Computed values

We ran r²SCAN on Si substituting for Cu at the Σ5 (310)[001] symmetric tilt grain boundary in θ-CuAl2 (1.1 solute atoms per nm²) (remark: may include another fault beside the boundary; the solute's site lies off the boundary plane) and found that its shortest Si-Cu distance is 2.29 Å, its shortest Si-Al distance is 2.52 Å, its Bader charge of the Si solute is -1.99 e and its expansion normal to the boundary, relative to the clean one is 0.03 Å.